Calculated properties

compound; symmetry; method; remark; electron effective mass [m_e]
ordered Ga0.5In0.5S; R3m; MGGAC; -; 0.40
BaZrN2; I-42d; PBEsol; doubtful; 0.40
Na3AuO; Pm-3m; TASK; -; 0.36
ordered Ba2SiSe0.5S3.5; P1; PBEsol; -; 0.77